LiFe2P2 (I4/mmm) was studied in DFT (r2SCAN), where its formation enthalpy equals -0.47 eV atom⁻¹.
NbSeBr (C2/m) was studied in r2SCAN+D4, where its formation enthalpy equals -0.95 eV atom⁻¹.